Simulation summary

YIn2GaAl3N7 in Cm was studied in HSE06, where its calculated electronic band gap equals 2.50 eV.
Within r2SCAN, the (110) surface of K3BP2 in C2/c (6.2 Å film) is found to have a calculated electronic band gap of 1.71 eV.